{"formula": "a free-standing (112) film of 3 cation layers cut from anatase (I41/amd) TiO2", "case": "bare", "xc": "r2SCAN+rVV10", "remark": "not checked against measurements; these methods wrongly put other TiO2 phases below rutile", "energy relative to the bulk rutile (P42/mnm) phase [meV per cation]": 689.1, "energy of the crystal that it was cut from relative to the bulk rutile (P42/mnm) phase [meV per cation]": -4.3}
{"formula": "α-quartz SiO2", "sg": "P3_221", "case": "fluorine–arsenic defect pair (F(i)–As(Si)), charge -1, spin 1/2, about C1 symmetry, nucleus: Si with 4 O at 1.59 to 1.63 Å, 3.04 Å from the atom with the most spin", "xc": "DFT-HSE06", "remark": "this charge is never the stable one; the isotropic part lacks core polarization", "principal ²⁹Si hyperfine value (smallest in size) [MHz]": 7.23, "principal ²⁹Si hyperfine value (middle in size) [MHz]": 8.41, "principal ²⁹Si hyperfine value (largest in size) [MHz]": 9.59}
{"formula": "CpH(ads) → Cp(ads) + H(ads) on Si-terminated CoSi2(111)", "xc": "r2SCAN+rVV10//rev-vdW-DF2", "remark": "the same calculation in rev-vdW-DF2 missed its lab check", "activation barrier from the adsorbed reactant [eV]": 1.16, "energy of the transition state relative to the gas-phase reactant [eV]": -0.24}
{"formula": "clean Ru(0001)", "case": "ordered monolayer of the phosphonic acid C10H6F17O3P (R-PO(OH)2 → RPO3* + H2, R = 1H,1H,2H,2H-perfluorodecyl), 3.17 molecules per nm², 2 per cell", "xc": "BEEF-vdW on rev-vdW-DF2 geometries", "remark": "not checked against measurements", "reaction energy per molecule (from the uncoated surface and the gas, negative if favourable) [eV]": -2.30, "work function of the uncoated surface [eV]": 5.24}
{"formula": "amorphous multicomponent oxide with In, Ga and Zn cations in a mole ratio of 5:1:3", "case": "O atom (bonded to 2 In and 2 Zn; 3.08 Å from the defect) at an O vacancy holding one H (charge +1; as H on metal; the missing O was bonded to 2 In, 1 Ga and 1 Zn; nearest metals Ga at 2.0 Å, In at 2.3 Å, In at 2.5 Å, Zn at 2.5 Å and In at 3.4 Å)", "xc": "HSE06 on r2SCAN geometries", "remark": "such values missed their lab check; a learned potential made the glass", "quadrupole coupling C_Q of ¹⁷O [MHz]": 2.50}
{"formula": "Pd2BaP2", "sg": "P4/mmm", "case": "r2SCAN structure", "xc": "DFT-PBEsol", "mean Fermi velocity [×10⁵ m/s]": 8.44}
{"formula": "gaseous SiMe3(OiPr)", "case": "name: isopropoxytrimethylsilane", "xc": "PBE0-D3(BJ)//ωB97X-D3(BJ)", "remark": "not checked against measurements", "vertical ionization energy [eV]": 9.22, "adiabatic ionization energy [eV]": 8.88}
{"formula": "W native oxide, modeled as a-WO3 with 4.1 OH/nm²", "case": "reaction HfCp(OMe)3 → Hf(C5H5)(OMe)2* + OMe* (HfCp(OMe)3 = (cyclopentadienyl)trimethoxohafnium), 1.46 nm² cell", "xc": "r2SCAN+rVV10", "remark": "this method missed its lab check on barriers; a lower path may exist; a structure isn't fully relaxed; one patch of a glass that a learned potential made; other bonds change too; the adsorbed molecule has a nearly broken bond", "activation barrier (from the adsorbed state) [eV]": 0.44}
{"formula": "α-Ta5Si3", "xc": "optB88-vdW//rev-vdW-DF2", "formation energy [eV/atom]": -0.52, "expt.": "formation enthalpy = -335 kJ/mol (298 K)"}
{"formula": "gas-phase EI fragmentation pathway SiI2 + e⁻ → SiI + I⁺ + 2e⁻", "xc": "B2GP-PLYP-D3(BJ)//ωB97X-D3(BJ)", "remark": "not checked against measurements", "thermochemical threshold energy at 0 K [eV]": 13.10}
{"formula": "O vacancy near the amorphous HfO2/amorphous In2O3 interface", "case": "1.6 Å into the amorphous In2O3 from interface 2, at a site bonded to 4 In", "xc": "DFT-HSE06", "remark": "one site in one model; one charge is only metastable; a nearby site is lower; a lower state of another sort isn't counted; not converged with the cell's size; a lower structure may be missing; this method missed its lab check", "transition level above valence band of amorphous In2O3 (+2/0) [eV]": 3.09, "transition level below conduction band of amorphous In2O3 (+2/0) [eV]": -1.05, "transition level above valence band of amorphous HfO2 (+2/0) [eV]": 3.11, "transition level below conduction band of amorphous HfO2 (+2/0) [eV]": 2.44}
{"formula": "5-layer stack of MoS2 in AbA CaC AbA CaC AcA stacking", "case": "sites lettered from the bottom, anions in capitals", "xc": "optB86b-vdW", "remark": "not checked against measurements", "mean electrostatic potential at layer 2's atoms minus layer 1's (from the bottom) [mV]": 65.6, "mean electrostatic potential at layer 3's atoms minus layer 2's (from the bottom) [mV]": -56.7, "mean electrostatic potential at layer 4's atoms minus layer 3's (from the bottom) [mV]": 56.3, "mean electrostatic potential at layer 5's atoms minus layer 4's (from the bottom) [mV]": -7.9}
{"formula": "the gas-phase dissociation BCl2(NMe2)⁺ → BCl2⁺ + NMe2", "xc": "ωB97M-V//ωB97X-D3(BJ)", "remark": "not checked against measurements", "dissociation energy at 0 K [eV]": 3.52}
{"formula": "polar orthorhombic (Pca21) Hf0.5Zr0.5O2 with Mg on 3.12% of the cation sites and compensating vacancies on 1.56% of the O sites", "case": "(001) film at +2% biaxial strain, one quasi-random Zr16Hf15MgO63 cell, uniform polarization reversal through the tetragonal structure", "xc": "HSE06 on r2SCAN+rVV10 geometries", "remark": "not checked against measurements; the tetragonal structure is no minimum here, so the path may pass by others", "switching barrier [meV per formula unit]": 50.6}
{"formula": "clean Cu(111)", "case": "reaction MoCl5 → MoCl4* + Cl* at a full inhibitor layer of 3-hexyne (bound by hexyne → C6H9* + ½ H2; 2.7 per nm²), 1.48 nm² cell, gas at 10 Pa", "xc": "transition-state theory on optB88-vdW//r2SCAN+rVV10", "remark": "not checked against measurements; from a constrained structure, not a true saddle; the inhibitors move aside, over an unknown barrier; with estimated vibrations", "log10 of the reverse rate constant in s⁻¹ (400 °C)": 12.0, "log10 of the forward rate per site in s⁻¹, ignoring the reverse reaction (400 °C)": 4.1}
{"formula": "perovskite CaHfO3", "case": "(110) film at -2% biaxial strain, space group Pnma, pseudocubic axes a ≤ b, single domain at 0 K and fixed strain", "xc": "r2SCAN+rVV10 with PBEsol's Born charges and ε∞", "remark": "not checked against measurements", "permittivity between fields of ±1 MV/cm (normal to the film)": 23.4, "polarization induced by 1 MV/cm (normal to the film) [μC/cm²]": 1.99, "energy density stored at 1 MV/cm (normal to the film) [J/cm³]": 0.99}
{"formula": "reaction Ni(Me-amd)* → Ni* + Me-amd* on Ni-terminated δ-Ni2Si(100) (axes b < a < c)", "case": "Me-amd: N,N'-dimethylacetamidinate", "xc": "harmonic transition-state theory on r2SCAN+rVV10//rev-vdW-DF2", "remark": "the same calculation in rev-vdW-DF2 missed its lab check on barriers", "log10 of the forward rate constant in s⁻¹ (200 °C)": 7.9, "log10 of the forward rate constant in s⁻¹ (300 °C)": 8.8, "log10 of the forward rate constant in s⁻¹ (400 °C)": 9.4, "log10 of the backward rate constant in s⁻¹ (300 °C, per site at unit coverages)": 10.3}
{"formula": "HfO2", "sg": "Pca2_1", "case": "nitrogen–fluorine defect pair (NO–FO), charge +2, at a 3-fold site of O, C1 symmetry", "xc": "RPBE at r2SCAN's lattice", "bond length N-O (at the defect) [Å]": 1.573, "mean distance from F to 2 Hf neighbours (for the defect's F) [Å]": 2.193}
{"formula": "Al-N bond breaking by HF2⁻(aq) in AlN modeled as an Al(OH)2(H2O)-NHAl(OH)2(H2O) cluster", "case": "3 further explicit waters, etchant at 1 mol/L, a path on which the metal first binds the new group", "xc": "LC-ωPBE-D3(BJ)/SMD//B3LYP-D4", "remark": "this method missed its lab check; includes the metal's uptake of water; the metal may hold too few waters; forms with a further bridge, which can be much lower, were left out", "Gibbs energy of the product complex relative to the separated reactants (25 °C) [kJ/mol]": -91.9}
{"formula": "wurtzite-structure AlN with 12.5% cation-site occupancy by zirconium and 4.17% charge-compensating metal-site vacancies", "case": "stress-free, one quasi-random Al40Zr6N48 cell, single domain", "xc": "DFT-PBEsol", "remark": "not checked against measurements", "elastic constant C11 [GPa]": 313, "elastic constant C12 [GPa]": 136, "elastic constant C13 [GPa]": 110, "elastic constant C33 [GPa]": 243, "elastic constant C44 [GPa]": 97}
{"formula": "Si2N2O", "sg": "Cmc2_1", "case": "nitrogen-site vacancy (VN), in its lowest form at each charge", "xc": "DFT-r2SCAN", "remark": "the same atoms are lower as another defect; not checked against measurements", "transition level above valence band (0/-1) [eV]": 3.02, "pressure coefficient of the transition level's height above the valence band (0/-1) [meV/GPa]": 24, "pressure coefficient of the transition level's depth below the conduction band (0/-1) [meV/GPa]": 42}
{"formula": "m-Hf0.5Zr0.5O2 (-111) slab in vacuum (P21/c, 8 cation layers)", "case": "Hf and Zr in alternate planes, with 4 × (O replaced by 2 F) on each face per 44 Å² cell", "xc": "r2SCAN+rVV10", "remark": "not checked against measurements", "surface energy (mean of both faces, relative to the crystal and free HF and H2O at 0 K) [J/m2]": -1.09, "energy relative to the bulk monoclinic (P21/c) phase and free HF and H2O at 0 K [meV per cation]": -187.7, "energy change from the bare film (per O replaced by 2 F, taking up HF and giving off H2O, negative if favorable) [eV]": -1.731, "magnitude of the difference between its faces' vacuum levels [eV]": 0.32, "change in ionisation energy from the bare film (from the bulk band edge, mean of both faces) [eV]": 2.55}
{"formula": "hydroxylated (111) surface of bixbyite-type In2O3, bearing 3.4 bridging OH groups per square nanometre", "case": "reaction O-H* + In(acac)3 → O-In(acac)2* + Hacac (first ligand exchange), 1.78 nm² cell", "xc": "r2SCAN+rVV10", "remark": "crowded by its periodic images", "H-O distance at the transition state (a bond that the reaction forms) [Å]": 0.99, "In-O distance at the transition state (a bond that the reaction forms) [Å]": 2.00, "O-H distance at the transition state (a bond that the reaction breaks) [Å]": 2.13, "In-O distance at the transition state (a bond that the reaction breaks, shorter of two) [Å]": 2.44, "In-O distance at the transition state (a bond that the reaction breaks, longer of two) [Å]": 3.66, "lower bound on the transition state's imaginary frequency [cm-1]": 58}
{"formula": "diffusion of the interstitial O along the Σ9 (221)[1-10] symmetric tilt grain boundary in CsCl-type NiAl", "xc": "DFT-PBEsol", "remark": "not checked against measurements", "migration barrier (along [1-10]) [eV]": 0.53, "migration barrier (along [11-4]) [eV]": 1.80, "migration barrier in the easiest direction minus the bulk's [eV]": 0.38, "migration barrier in the easiest direction minus the bulk's, plus the segregation energy [eV]": -1.46}
{"formula": "bilayer of a-HfO2 on top of a-InGa3Zn2O8", "case": "O atom (bonded to 2 Ga at 1.93 to 2.00 Å, 1 Zn at 1.97 Å and 1 In at 2.36 Å; 2.4 Å from the defect's centre; 4.7 Å into the amorphous InGa3Zn2O8 from the interface) at an O vacancy (charge 0; 4.1 Å into the amorphous InGa3Zn2O8 from the interface) in a stack", "xc": "r2SCAN ΔSCF on HSE06 geometries", "remark": "atoms' shifts narrowly missed their lab check; one small model of the interface; includes a wider rearrangement of the stack", "core-level O 1s binding-energy shift (relative to the mean line inside the amorphous InGa3Zn2O8 without the defect) [eV]": 0.37}
{"formula": "the gas-phase dissociative electron attachment e⁻ + SeO2Cl → SeO2 + Cl⁻", "xc": "PBE0-D3(BJ)//ωB97X-D3(BJ)", "remark": "not checked against measurements", "thermochemical threshold energy at 0 K [eV]": -2.65}
{"formula": "(111) surface of TiN with a full oxygen overlayer where the next nitrogen layer would lie and hydrogen on every third oxygen atom", "xc": "PBEsol ΔSCF on r2SCAN+rVV10 geometries", "remark": "its lab check passed, but had no case like this; an idealized termination; its calibration, in a metal, may not carry over", "core-level Ti 2p3/2 binding energy (interior line, in the bulk, from the Fermi level, calibrated to one measured line) [eV]": 454.76}
{"formula": "α-Al2O3", "sg": "R-3c", "case": "tin-for-aluminum substitution (SnAl), with the pure elements as reservoirs", "xc": "DFT-HSE06", "remark": "not checked against measurements", "formation energy with Fermi level in mid gap [eV]": 5.98, "most stable charge with Fermi level in mid gap [e]": 1, "formation energy with Fermi level at valence band top (charge +1) [eV]": 1.92, "formation energy with Fermi level at valence band top (charge -1) [eV]": 13.56}
{"formula": "aqueous-phase ligand exchange [Ru(C2O4)(H2O)4]⁺ + C2O4²⁻ → [Ru(C2O4)2(H2O)2]⁻ + 2 H2O", "case": "ligand, in any protonation state: oxalate", "xc": "PBE0-D3(BJ)/SMD//B3LYP-D4 with no outer waters", "remark": "the same calculation in ωB97M-V/SMD missed its lab check; the method's mean absolute error on like measurements is 8.8 log units", "log10 of the binding constant at 25 °C": 20.4}
{"formula": "gas-phase dissociative ionization e⁻ + IrCp(CO)(CNMe) → Ir(CO)(CNMe)⁺ + Cp + 2 e⁻", "case": "CNMe: methyl isocyanide", "xc": "PBE0-D3(BJ)//ωB97X-D3(BJ)", "remark": "not checked against measurements; a ground state's spin is unsure", "thermochemical threshold energy at 0 K [eV]": 11.32}
{"formula": "Sn_2 supported on non-terminated Si(100) with a p(2×2) buckled-dimer structure", "case": "lowest form found, unreacted with the surface", "xc": "HSE06+D3(BJ)//r2SCAN+rVV10", "remark": "the same calculation in r2SCAN+rVV10 missed its lab check; may include a change of the surface itself; the program warned about an electronic state", "binding energy per atom against isolated adatoms (positive if bound) [eV]": 0.26, "energy to detach one atom as an isolated adatom [eV]": 0.52}
{"formula": "product adduct in the gas-phase ligand-exchange reaction of HfF4 with AlI3 to give HfF3I and AlFI2", "case": "singlet", "xc": "ωB97X-D3(BJ)", "entropy at 298 K and 1 bar relative to the separated reactants [J/(mol K)]": -162.1, "F-Al distance (additional bond between the two reactants) [Å]": 1.79, "F-Al Mayer bond order (additional bond between the two reactants)": 0.65, "total Hirshfeld charge on the first reactant's atoms [e]": -0.05}